PbIn2O4 [Pnma] by r2SCAN meta-GGA => volume 13.6 Å³ per atom
BeNiSi [P42/mmc] by r2SCAN meta-GGA => volume 11.8 Å³ per atom
CsIr3Te8 [C2/m] by r2SCAN meta-GGA => volume 31.7 Å³ per atom
SnTi3O8 [C2/m] by B3LYP => volume 13.7 Å³ per atom
Nb3TiAg8Sr3O13 [P-1] by r2SCAN+rVV10 => volume 14.4 Å³ per atom
AlReSc2 [Fm-3m] by r2SCAN meta-GGA => volume 17.9 Å³ per atom
CoMn3ThP12 [R-3] by r2SCAN meta-GGA => volume 14.4 Å³ per atom
GaReSi [I4mm] by r2SCAN meta-GGA => volume 13.6 Å³ per atom